First-principles data

crystal & space group & system & theory & remark & result & experiment \\
\hline
monoclinic ZnSiN2 & P21/c, No. 14 & -1.5% biaxial strain in (001), no Poisson relaxation & LDA & doubtful & m_h* (harmonic average over directions) 1.730 m_e & - \\
monoclinic Cr3CoO6 (chromium cobalt oxide) & Pc, No. 7 & - & PBE+U & - & heat of formation -2.07 eV per atom & - \\
orthorhombic ordered Hf0.5Zr0.5SiO4 & Pmmm, No. 47 & - & GGA-PBEsol & - & calculated min. direct gap 1.709 eV & - \\
orthorhombic IrPtSi2 (iridium platinum silicide) & Pmn21, No. 31 & -2.25% axial strain in the [010] direction & GGA-PBEsol & - & lattice parameter along the a axis 3.566 Å; b 5.302 Å; c 6.057 Å; crystal density 12.86 g cm⁻³; average nearest-neighbour interatomic distance 2.399 Å; minimum distance from Pt to its nearest neighbors 2.392 Å & - \\
C54 TiSi2 & Fddd & at 4 GPa & GGA-PBE & - & DOS within ~0.2 eV of E_F 0.358 states/eV per atom & - \\
Pt3Te2 (platinum telluride) & - & 2D slab, under an in-plane biaxial strain of +1% & revPBE & - & work function 3.90 eV & - \\
orthorhombic TiO2 (titanium oxide) & Pnma, No. 62 & - & GFN1-xTB (tight binding) & doubtful: it relaxed to a cell whose proportions differ from the given one's by over 8% & energy relative to the rutile phase 126.3 meV atom⁻¹ & - \\
tetragonal ZnSnO2 (zinc tin oxide) & P4/nmm, No. 129 & - & PBE0 & doubtful: the step to a band edge, which was taken from another method's bands, may not hold here & calculated min. direct gap 2.906 eV & - \\
cubic Tl3NbSe4 (thallium niobium selenide) & I-43m, No. 217 & - & r2SCANh & - & calculated min. direct gap 2.644 eV & - \\
chalcopyrite CuInSe2 & - & - & GGA-PBE & - & lattice parameter along the a axis 5.869 Å; c 11.81 Å; crystal density 5.492 g cm⁻³; average nearest-neighbour interatomic distance 2.498 Å & a = 5.789, c = 11.612 Å (chalcopyrite, 298 K), density 5.65 g/cm³ (chalcopyrite) \\
orthorhombic YScNi2Ga10 intermetallic & Pmmm, No. 47 & - & r²SCAN & doubtful: it includes the strain energy of another functional's geometry & heat of formation -0.46 eV per atom & - \\
spinel Sn3N4 & Fd-3m, No. 227 & at 6 GPa & LDA & - & effective mass of electrons 0.14 m_e & - \\
Zr2CoRuNi2Si4 & C222 & - & PET-OMat-S (machine-learned potential) & - & min. optical phonon freq. at Γ (imag. as negative) 108.8 cm^-1 & - \\
tetragonal AgZn intermetallic & P4/mmm, No. 123 & - & PBE+D3(BJ) & doubtful: the k-mesh, or the interpolation on it, may be too coarse & average Fermi velocity 14.77 10⁵ m/s; E − E(CsCl-type) -1.94 meV atom⁻¹ & - \\
monoclinic Gd4ZrNiBi9 intermetallic & P2/c, No. 13 & - & PBE+U & - & volume 29.1 Å³ per atom & - \\
tetragonal ordered SnTi0.5Zr0.5O3 & P4/mmm, No. 123 & - & r²SCAN & - & volume 13.1 Å³ per atom & - \\
monoclinic ordered Ga0.5Al0.5N & Cm, No. 8 & - & PBE0@PBE & - & calculated min. direct gap 5.011 eV & - \\
orthorhombic Ca2CuFe2P4 (calcium copper iron phosphide) & Ibam, No. 72 & - & GGA-PBE & - & volume 16.2 Å³ per atom & - \\
tetragonal ordered In0.75Ga0.25Se & I-42m, No. 121 & - & r²SCAN & without LO-TO splitting & highest Γ-point phonon frequency 254 cm^-1 & - \\
rhombohedral Pt3NiAl4 intermetallic & R3, No. 146 & biaxial ε_∥ = +0.5%, (0001) plane & rev-vdW-DF2 & - & DOS within ~0.2 eV of E_F 0.190 states/eV per atom & - \\
cubic Pr2Cr21C6 (praseodymium chromium carbide) & Fm-3m, No. 225 & - & GGA-PBE & - & heat of formation 0.18 eV per atom & - \\
SnHgSeTe & - & 2D slab, under an in-plane biaxial strain of +1.5% & LDA & doubtful & E_vac − E_VBM 4.90 eV & - \\
cubic ordered Nb0.75Ta0.25N & Pm-3m, No. 221 & at the lattice parameters of Nb3VN4 & WC & doubtful & DOS within ~0.2 eV of E_F 0.398 states/eV per atom & - \\
cubic Na3SbSe4 & I-43m & -1% biaxial strain in the (001) plane & GGA-PBEsol & - & ΔE vs. the undeformed cell 0.613 meV atom⁻¹; average in-plane stress (tensile positive) -0.391 GPa & - \\
Ta3W2C5 & R-3m & +3% biaxial strain in the (0001) plane & r²SCAN & - & calculated E_gap 0.00 eV & - \\
trigonal In3Al3N5P & P3m1, No. 156 & biaxial ε_∥ = +1.6%, (0001) plane & PET-OMAD-S (machine-learned potential) & - & volume 14.3 Å³ per atom & - \\
MgNiCr4O8 & F-43m & - & LDA & doubtful: it includes the strain energy of another functional's geometry & heat of formation -2.16 eV per atom & - \\
ScInGa2O6 & R3 & - & GGA-PBEsol & - & lattice parameter along the a axis 5.192 Å; c 14.04 Å; crystal density 6.008 g cm⁻³; average nearest-neighbour interatomic distance 1.977 Å; minimum distance from Ga to its nearest neighbors 1.948 Å; longest center-to-vertex distance in the Ga coordination polyhedron 2.074 Å & - \\
orthorhombic TiNbGe2Si2 & F222, No. 22 & - & GGA-PBEsol & - & DOS within ~0.2 eV of E_F 0.276 states/eV per atom & - \\
ordered W0.5Mo0.5S2 & - & 2D slab, under an in-plane biaxial strain of +1% & rev-vdW-DF2 & - & min. optical phonon freq. at Γ (imag. as negative) 142.2 cm^-1 & - \\
rhombohedral InPNi2O6 & R3, No. 146 & - & GGA-PBE & - & total magnetic moment per atom 0.00 μB per atom & - \\
NiO (nickel oxide) & - & 2D slab & GGA-PBEsol & - & lattice parameter along the a axis 3.774 Å; average nearest-neighbour interatomic distance 1.887 Å; thickness excluding van der Waals radii 0.029 Å & - \\